DFT results

[HSE06] Mg2SnO4 (Pbam): calculated bandgap = 4.7 eV
[DD-r²SCANH with spin-orbit coupling] SrCdO2 (Fd-3m): calculated bandgap = 4.1 eV
[HSE06] Ag2 Ge1 Hg5 S8 (I-4m2): calculated bandgap = 0.7 eV
[DD-r²SCANH with spin-orbit coupling] As2 Cs2 Ga2 O9 (P-1): calculated bandgap = 7.5 eV
[HSE06] Ga1 O4 V1 (P2_12_12_1): calculated bandgap = 5.0 eV
[HSE06] Pb5 S4 Se1 (I4/m): calculated bandgap = 0.8 eV
[G0W0 with spin-orbit coupling] Br2 Ra1 (Fm-3m): calculated bandgap = 6.7 eV
[HSE06] LiAlSiS4 (I222): calculated bandgap = 4.7 eV
[HSE06] Hg1 Sb3 Zn2 (P2_1/c): calculated bandgap = 0.2 eV
[HSE06] Be5 C2 N6 (C222): calculated bandgap = 4.0 eV
[DD-RSH-CAM with spin-orbit coupling] Cs2 S1 Se1 Te1 (Cc): calculated bandgap = 2.4 eV
[r2SCAN] Ag1 As1 H2 In1 P1 Sr2 (Pmna): calculated bandgap = 1.4 eV